| crystal | system | method | calculated bandgap [eV] | expt. |
|---|---|---|---|---|
| WC-type TaN | +4.5% strain applied along the [0001] axis | r2SCAN | 0.00 | unstrained TaN (ε, hexagonal, P-62m): band gap = 0 eV (a metal, no gap) |